Simulation summary

Formula  Space group  System  measured  Theory  Remark  Result
PtAg  Pmmn  (010) surface, 4.7 Å film  -  HSEsol+SOC  doubtful  work function 5.3 eV
Ge1 Hf1 Si2 Ti2 Zr3  Amm2, No. 38  -  -  DFT (PBEsol)  -  electronic density of states near the Fermi level (within about 0.4 eV) 0.723 states/eV per atom; enthalpy of mixing ΔH_mix from the P-62m end members Zr3Ti3GeSi2 and Zr3Hf3GeSi2 6.067 meV per atom
Fe1 Ni6 Pt2(100)  C2/m, No. 12  7.7 Å thick layer  -  DFT (r2SCAN)  -  specific surface energy 2.4 J/m²
B3 C1 Fe1 Mn3  Pm, No. 6  -  -  DFT (r2SCAN)  -  mass per unit volume 6.588 g/cm³; average nearest-neighbour interatomic distance 1.937 Å; cell parameter a 4.125 Å; lattice parameter b 2.869 Å; c-axis lattice parameter 5.646 Å; lattice parameter β (conventional cell) 90.92 °
Mo1 O4 Zn1  P2/c, No. 13  hydrogen substituting for oxygen (H_O) (2-fold site), 1 out of 16  undoped Mo1 O4 Zn1 (wolframite, P2/c): band gap 3.22 eV  DD-r²SCANH  -  theoretical largest eigenvalue gap in the neighborhood of the Fermi level 2.892 eV; theoretical E_LUMO − E_HOMO 2.892 eV; net spin magnetic moment per cell 1 μ_B; maximum atom-resolved spin moment 0.506 μ_B
Ir1 P1 Te1(010)  Pmn21, No. 31  9.8 Å thick layer  -  DFT (r2SCAN)  -  specific surface energy 1.3 J/m²
Lu1 S4 Te2 Y3  C2, No. 5  -  -  PET-OMat-S (machine-learned potential)  -  K0 46 GPa
MgZrNi2  Fm-3m  (110) surface, 6.6 Å film  -  DFT (PBEsol)  -  electronic density of states near the Fermi level (within about 0.2 eV) 0.701 states/eV per atom
SrNi2Si  Pmmn  -  -  hybrid DFT (HSE06)  -  electronic density of states near the Fermi level (within about 0.4 eV) 0.319 states/eV per atom
As2 Ga1 K2 Li1  Cmce, No. 64  cadmium substituting for gallium (Cd_Ga), 1 out of 4  -  DFT (r2SCAN)  -  cell parameter a 12.54 Å; lattice parameter b 15.46 Å; c-axis lattice parameter 6.242 Å; average bond length at the dopant site (4 nearest neighbors) 2.726 Å; per-atom volume change ΔV/V0 1.863 %
Al5 Fe4 Ni1  P4/mmm, No. 123  -  -  MACE-MPA-0 (machine-learned potential)  without LO-TO splitting  ω_max(Γ) 316 cm-1
PtB  P-3m1  (10-10) surface, 8.0 Å film  -  hybrid DFT (HSE06)  -  electronic density of states near the Fermi level (within about 0.2 eV) 0.248 states/eV per atom
Na1 O7 P2 Y1  P21, No. 4  antimony substituting for phosphorus (Sb_P) (site 1 of 2), 1 out of 8  -  hybrid DFT (HSE06)  -  substitution energy E_sub 5.4 eV
Fe2 Mo1 V5  I4/mmm, No. 139  -  -  DFT (PBEsol)  -  K0 239 GPa
SrLaPt2As2  P-3m1  -  -  DFT (PBEsol)  without LO-TO splitting  ω_max(Γ) 216 cm-1
Au1 Ba2 I1 O2(11-20)  R-3m, No. 166  6.5 Å thick layer  -  DFT (PBEsol)  -  theoretical Eg 1.8 eV